Calculated properties

reaction [Zn(NH3)(H2O)5]²⁺ ⇌ [Zn(NH3)(OH)(H2O)4]⁺ + H⁺ in aqueous solution; PBE0-D3(BJ)/SMD//B3LYP-D4 with 12 explicit outer waters (remark: the same calculation in ωB97M-V/SMD missed its lab check; the method's mean absolute error on like measurements is 2.2 log units); negative base-10 logarithm of the acid dissociation constant at 25 °C 7.1
reaction [SnCl(H2O)3]⁺(aq) ⇌ [SnCl(OH)(H2O)2](aq) + H⁺(aq); ωB97M-V/SMD//B3LYP-D4 with 12 explicit outer waters (remark: this method missed its lab check; the method's mean absolute error on like measurements is 1.6 log units); negative base-10 logarithm of the acid dissociation constant at 25 °C 2.6; standard Gibbs free energy of reaction at 25 °C 14.7 kJ/mol